A neutral Pd vacancy defect (6-fold site) in Ca<sub>3</sub>Pd<sub>7</sub>Ag<sub>2</sub> (space group C2/m) (supercell size: 36 atoms, reference: pure elements) was studied in DFT (r2SCAN), where its defect formation energy equals 1.66 eV.